Computed values

Mg6Cu16Si7-type Nb6Ni16Ge7 | r2SCAN, from the Fermi surface | mean plasma frequency 1.80 eV
Gd2CoAl4Ge2 (space group I4/mmm, No. 139) | r2SCAN, from the Fermi surface | mean plasma frequency 2.67 eV
Rh3Cu2 (space group R-3m, No. 166) | r2SCAN, from the Fermi surface | mean plasma frequency 6.42 eV
YFe3Al2 (space group Cmmm, No. 65) | r2SCAN, from the Fermi surface | mean plasma frequency 4.43 eV
Mn6Co5Ge (space group Imm2) | r2SCAN, from the Fermi surface | mean plasma frequency 2.39 eV
SrNiAl4 (space group Cmcm, No. 63) | r2SCAN, from the Fermi surface | mean plasma frequency 4.81 eV
LiNi4Ge2 (space group P42/mnm) | r2SCAN, from the Fermi surface | mean plasma frequency 4.20 eV
BaAg3Al2 (space group Cmcm, No. 63) | r2SCAN, from the Fermi surface | mean plasma frequency 3.40 eV
ScMn4Al8 (space group I4/mmm, No. 139) | r2SCAN, from the Fermi surface | mean plasma frequency 2.66 eV
ThNi2Al3 (space group P6/mmm, No. 191) | r2SCAN, from the Fermi surface | mean plasma frequency 4.78 eV
Fe2MnAl (space group I4/mmm, No. 139) | r2SCAN, from the Fermi surface | mean plasma frequency 2.34 eV
Mn3Al5 (space group P4/mmm, No. 123) | r2SCAN, from the Fermi surface | mean plasma frequency 3.57 eV